## RbScAs2O7 (space group P2_1/c, No. 14)
r2SCAN results
heat of formation: -2.14 eV/atom

## Pt2TiGa (space group I4/mmm, No. 139)
r2SCAN results
heat of formation: -0.86 eV/atom

## WO2(SO4) (space group Pc, No. 7)
r2SCAN+D4 results
heat of formation: -1.74 eV/atom

## AcOsN2 (space group P4/mmm, No. 123)
r2SCAN results
electron-phonon resistivity at 300 K along the direction of highest conductivity: 8.16 μΩ-cm
ρ_max/ρ_min over crystal directions: 4.33
r2SCAN electron-phonon resistivity at 77 K in the Ziman approximation: 1.68 μΩ-cm
phonon-limited (1/ρ)(dρ/dT) at T = 300 K from r2SCAN: 0.404 % per K
τ_Drude (300 K, r2SCAN): 12.0 fs
Drude plasma frequency calculated with r2SCAN: 6.09 eV

## Ti4Ru5Sb2 (space group P-3m1, No. 164)
r2SCAN results
heat of formation: -0.60 eV/atom

## Rb2PdO2 (space group Immm)
r2SCAN results
calculated Eg: 1.53 eV

## Ba4Bi2O (space group I4/mmm, No. 139)
HSE06 results
cell volume per atom: 37.4 Å³/atom

## Pb2CdSn2Te5 (space group R-3m, No. 166)
r2SCAN+rVV10 results
density: 7.32 g/cc
energy above the convex hull of competing phases: 30 meV atom⁻¹
atomization energy per atom: 3.08 eV/atom